Simulation summary

Formula; Theory; d_TS(C-H), breaking bond [angstrom]; Magnitude of the TS imaginary frequency with the slab atoms held fixed [cm⁻¹]; net atomic Bader charges summed over the adsorbate in the transition state [e]; ZPVE correction to the forward barrier height [eV]
the reaction CH3CH2CH2* → CH3CHCH2* + H* on Al/Rh-terminated RhAl(110); rev-vdW-DF2; 1.35; 294; -0.12; -0.11
surface reaction CHC(CF3)O_ads → CC(CF3)O_ads + H_ads on single-crystal Ir(111); rev-vdW-DF2; 1.54; 892; -0.74; -0.18